Computed values

We ran r2SCAN+rVV10//rev-vdW-DF2 on the reaction Mo(NH2)Cl2* → Mo(NH2)Cl* + Cl* on Mo/N-terminated β-Mo2N(001) (remark: this method puts whole depositions too far uphill; the program warned about an electronic state) and found that its reaction energy (each species adsorbed separately) is -0.18 eV. When the reaction Cl* + H* → HCl(g) (recombinative desorption) at neighbouring atoms of two dimers in one row (Ge-Cl and Ge-H) on As-substituted, otherwise H-terminated Ge(001)-2×1 (a single As, paired with the first atom in its dimer) (As left uncapped by H, simulation cell 2.56 nm² in area) is calculated with r2SCAN+rVV10 (remark: not checked against measurements), the reaction energy (to the separated products) is 2.30 eV. When the reaction Hf(NMe2)4 → HfC8H24N4(H)* (in which the surface's O-H bond parts, with what it took from the surface in brackets; Hf(NMe2)4 = tetrakis(dimethylamido)hafnium) at a full inhibitor layer of butylphosphonic acid (bound by BuPO3H2 + OH* → PC4H10O3* + H2O; 3.3 per nm²), less one molecule per cell, on a-HfO2 with an OH site density of 6.7 sites/nm² (slab cell with a surface area of 1.19 nm²) is calculated with ωB97M-V//r2SCAN+rVV10 (remark: not checked against measurements; one patch of a glass that a learned potential made), the reaction energy (from the separated reactants to the adsorbed products) is -1.97 eV. We ran PBE0-D3(BJ) on r2SCAN+rVV10 geometries on the reaction Si-H + HF → Si-F + H2 of one molecule with one Si-H bond in a-SiCN:H with 39 at.% H (modeled as Si36N22C28H54) (at one 1.5 Å bond picked for a low product, with the attacked Si bonded to 1 H, 2 N and 1 C, and the leaving H to 1 Si) (remark: the same calculation in r2SCAN+rVV10 missed its lab check on reaction energies; the glass is a bond-switching model) and found that its reaction energy (from the free gas and the empty glass, with the by-product removed to the gas, negative if favourable) is -1.41 eV. When the dissociation of adsorbed cyclo[CH(SiI2)CHCHCHCH] into adsorbed Cp and SiI2 on the Si-terminated TiSi(210) surface (lattice parameters b < c < a) is calculated with optB88-vdW//rev-vdW-DF2 (remark: not checked against measurements; a bond is so stretched that an adsorbate may be little more than its pieces), the reaction energy (each species adsorbed separately) is -0.39 eV. We ran rev-vdW-DF2 on the surface step Al(CH3)* + H* → Al* + CH4* on the Al/Sc-terminated Al3Sc(111) surface (remark: this method puts whole depositions too far uphill) and found that its reaction energy (each species adsorbed separately) is 0.23 eV. When hydrogenation of the surface acac ligand to Hacac* by H2O2*, leaving OOH*, on Rh(111) (Hacac: acetylacetone (enol), acac: acetylacetonate) is calculated with RPBE//rev-vdW-DF2 (remark: not checked against measurements; a bond is so stretched that an adsorbate may be little more than its pieces), the reaction energy (each species adsorbed separately) is -0.04 eV. We ran r2SCAN+rVV10//rev-vdW-DF2 on HF_ads → F_ads + H_ads on the (110) surface of tungsten (remark: not checked against measurements) and found that its reaction energy (each species adsorbed separately) is -1.81 eV. We ran optB88-vdW//rev-vdW-DF2 on the reaction SiI2OCH(CH2N(CH3)2)(CH3)* → SiIOCH(CH2N(CH3)2)(CH3)* + I* on Si-terminated NiSi2(111) (remark: not checked against measurements) and found that its reaction energy (each species adsorbed separately) is 0.05 eV. We ran ωB97M-V//r2SCAN+rVV10 on the etch step (*Si)SiF3 → *SiF + SiF2(g) (SiF2 leaving; once the site has reacted with 2 F2; Ge in place of one of the site's Si neighbours) on Si(100) 2×1 with both atoms of every dimer bearing one F (A = 1.18 nm² per surface cell) (remark: r2SCAN+rVV10 missed its lab check on desorption) and found that its reaction energy (to the separated products) is 2.34 eV and its desorption energy of the gaseous product is 0.33 eV. When the reaction Ti(N(CH3)2)2* + H* → Ti(N(CH3)2)* + HN(CH3)2* on Si/Ti-terminated C54-TiSi2(131) (axes a < b < c) is calculated with rev-vdW-DF2 (remark: this method puts whole depositions too far uphill), the reaction energy (each species adsorbed separately) is 0.86 eV. We ran r2SCAN+rVV10 on the reaction O-H* + (O)2AlEt* → (O)3Al* + C2H6 (later ligand exchange; following O-H* + AlEt3 → O-AlEt2* + C2H6 and then O-H* + O-AlEt2* → (O)2AlEt* + C2H6; the grafted Al is bonded to one Al, two O and one OH of the surface) on hydroxylated α-Al2O3(0001), with 15.3 bridging OH per nm² (1.37 nm² cell) (remark: not checked against measurements) and found that its reaction energy (to the separated products) is 1.73 eV and its reaction energy (to the separated products, at the best site found) is 1.35 eV. We ran RPBE//rev-vdW-DF2 on the reaction cyclo[C(CHCH3)CHCHCHCH]* + O* → cyclo[C(CHCH2)CHCHCHCH]* + OH* on Ru(10-11) (remark: not checked against measurements) and found that its reaction energy (each species adsorbed separately) is 0.35 eV. We ran optB88-vdW//rev-vdW-DF2 on the reaction Mo((CH3)3CN)* + O* → Mo(CH3C(CH2)(CH3)N)* + OH* on Mo(110) (remark: this method puts whole depositions too far uphill; a bond is so stretched that an adsorbate may be little more than its pieces; a ligand is bound by another atom than usual) and found that its reaction energy (each species adsorbed separately) is 1.04 eV. We ran optB88-vdW//r2SCAN+rVV10 on the reaction [CH3O3S]* + Ru(tmm)(CO)3 → [CH3O3S]Ru(tmm)(CO)2* + CO (Ru(tmm)(CO)3 = tricarbonyl(trimethylenemethane)ruthenium) at a full inhibitor layer of methanesulfonic acid (bound by MeSO3H + OH* → CH3SO3* + H2O; 0.7 per nm²) on methylated amorphous SiO2 with 2.8 × 10¹⁴ Si-CH3/cm² and 1.4 × 10¹⁴ OH/cm² (SiOCH model) (slab cell with a surface area of 1.45 nm²) (remark: not checked against measurements; one patch of a glass that a learned potential made; the slab may have a lower form) and found that its reaction energy (from the separated reactants to the adsorbed products) is 0.93 eV and its reaction energy (from the separated reactants to the separated products) is 1.07 eV. We ran optB88-vdW//rev-vdW-DF2 on the reaction C2H6* → C2H5* + H* on Al/Co-terminated CoAl(110) (remark: not checked against measurements) and found that its reaction energy (each species adsorbed separately) is -0.11 eV. When the reaction Si-OH + H2 → Si-H + H2O of one molecule with one Si-OH bond in amorphous SiO2 with one OH group to six Si (modelled as Si36O75H6) (at one 1.62 Å bond picked for a low transition state, with the attacked Si bonded to 4 O, and the leaving O to 1 H and 1 Si at an angle of 118° to the bond) is calculated with rev-vdW-DF2 on r2SCAN+rVV10 geometries (remark: the same calculation in r2SCAN+rVV10 missed its lab check on reaction energies; the glass is a bond-switching model), the reaction energy (from the free gas and the empty glass, with the by-product removed to the gas, negative if favourable) is 1.09 eV. When the reaction [C4H10N]H* + Ru(EtCp)2 → [C4H10N]Ru(EtCp)* + EtCpH (Ru(EtCp)2 = bis(ethylcyclopentadienyl)ruthenium) at a full inhibitor layer of butylamine (bound by BuNH2 → C4H11N*; 1.7 per nm²) on a-Si3N4 with an areal density of 4.3 per nm² for NH2 and 4.3 per nm² for NH (slab cell with a surface area of 1.16 nm²) is calculated with ωB97M-V//r2SCAN+rVV10 (remark: not checked against measurements; a spectator ligand has slipped on or left its metal; its edge-sharing tetrahedra may be unusually reactive; one patch of a glass that a learned potential made; other bonds change too; the slab has a lower form), the reaction energy (from the separated reactants to the adsorbed products) is 2.70 eV. When H2_ads + F_ads -> HF_ads + H_ads on Ti5Si3(0001) (mixed Si/Ti-terminated) is calculated with r2SCAN+rVV10//rev-vdW-DF2 (remark: not checked against measurements; run without spin, with rev-vdW-DF2's change with spin added; the program warned about an electronic state), the reaction energy (each species adsorbed separately) is 1.11 eV. When the reaction H2* + I* → HI* + H* on Si-terminated hexagonal MoSi2(10-11) is calculated with r2SCAN+rVV10//rev-vdW-DF2 (remark: not checked against measurements; the surface itself rearranges), the reaction energy (each species adsorbed separately) is 0.88 eV. We ran optB88-vdW//r2SCAN+rVV10 on the reaction MoCl5 → MoCl4* + Cl* at a full inhibitor layer of pivalic acid (bound by tBuCOOH → C5H9O2* + ½ H2; 3.9 per nm²) on pristine TiN(100) (slab cell with a surface area of 1.78 nm²) (remark: not checked against measurements; a product has no bond to the surface, and might desorb; the reference layer relaxed to a lower form) and found that its reaction energy (from the separated reactants to the adsorbed products) is -1.61 eV. When the elementary step RhH(CO)2* → Rh(CO)2* + H* at the Al/Rh-terminated (110) surface of RhAl is calculated with RPBE//rev-vdW-DF2 (remark: this method puts whole depositions too far uphill), the reaction energy (each species adsorbed separately) is -0.29 eV. We ran r2SCAN+rVV10 on the etch step *TaCl3 + *Cl → TaCl4(g) (the Ta is an adatom, and takes Cl from the terrace) on Ta(110) with a terrace Cl coverage of 4.9 nm⁻² (A = 1.23 nm² per surface cell) (remark: not checked against measurements; the open-shell product is less sure) and found that its reaction energy (to the separated products) is 4.87 eV and its desorption energy of the gaseous product (from its lowest adsorbed form found) is 4.53 eV. We ran optB88-vdW//rev-vdW-DF2 on cyclo[CCHCH(O)CHCH]* → cyclo[CCCH(O)CHCH]* + H* on Ir(211) (remark: not checked against measurements) and found that its reaction energy (each species adsorbed separately) is -0.14 eV. We ran RPBE//rev-vdW-DF2 on CH3C(C)NCHC(ads) → CH2C(C)NCHC(ads) + H(ads) on the Ni(111) surface (remark: not checked against measurements) and found that its reaction energy (each species adsorbed separately) is 1.10 eV. We ran RPBE//rev-vdW-DF2 on CHCCHCHCHC* → CHCCH* + CHCHC* over the Si-terminated (011) facet of IrSi (b < a < c) (remark: not checked against measurements) and found that its reaction energy (each species adsorbed separately) is 0.34 eV. We ran optB88-vdW//rev-vdW-DF2 on CH3C(CH3)(O)NC(CH3)N(ads) → CH3C(CH3)NC(CH3)N(ads) + O(ads) on the Cu(111) surface (remark: not checked against measurements) and found that its reaction energy (each species adsorbed separately) is 0.23 eV. We ran RPBE//rev-vdW-DF2 on the reaction Ti(N(CH3)2)2Cl2* → Ti(N(CH3)2)2Cl* + Cl* on Al-terminated γ-TiAl(110) (remark: this method puts whole depositions too far uphill) and found that its reaction energy (each species adsorbed separately) is 0.00 eV. When the reaction Si-N + NH3 → Si-NH2 + H-N of one molecule with one Si-N bond in a-SiCN:H with 21 at.% H (modeled as Si46N32C26H28) (for one 1.84 Å bond between the attacked Si (bound to 1 N, 3 C) and the leaving N (bound to 3 Si, at 84° and 132° to the bond), selected for a low-energy transition state) is calculated with PBE0-D3(BJ) on r2SCAN+rVV10 geometries (remark: the same calculation in r2SCAN+rVV10 missed its lab check on reaction energies; the glass is a bond-switching model; this glass's gap and easiest reactions may be those of defects), the reaction energy (from the free gas and the empty glass, negative if favourable) is -1.10 eV. When the reaction SiF3N(CH3)2* → SiF2N(CH3)2* + F* on Ni-terminated δ-Ni2Si(100) (axes b < a < c) is calculated with optB88-vdW//rev-vdW-DF2 (remark: not checked against measurements), the reaction energy (each species adsorbed separately) is -0.08 eV. We ran RPBE//r2SCAN+rVV10 on the ligand transfer F* + Sn(acac)2 → acac* + SnF(acac), which hands acac to a top Zn atom (originally bonded to 4 F and 1 O) on fluorinated wurtzite ZnO(10-10), with 11.9 F per nm² (1.34 nm² cell) (remark: not checked against measurements; the product has a lower form; the surface is metastable, as it has a lower form) and found that its reaction energy (from the separated reactants to the separated products) is 0.68 eV and its desorption energy of the gaseous product is -0.26 eV. When the etch step (*Ge)(*Si)(*SiCl)GeCl + HCl(g) → (*Ge)(*SiCl)GeCl2 + *SiH (HCl breaking the Ge-Si back bond) on chlorine-passivated Si0.5Ge0.5(100)-2×1 surface with a single Cl bonded to every dimer atom (at the Ge that starts bonded to Cl at 2.16, Si at 2.41, Si at 2.47 and Ge at 2.44 Å, whose 2.41 Å bond breaks, 1.22 nm² cell) is calculated with HSE06-D3(BJ)//r2SCAN+rVV10 (remark: not checked against measurements; one random arrangement of the alloy; other bonds change too; the product probably lies well above its usual form), the reaction energy (from the separated reactants to the product) is 0.90 eV.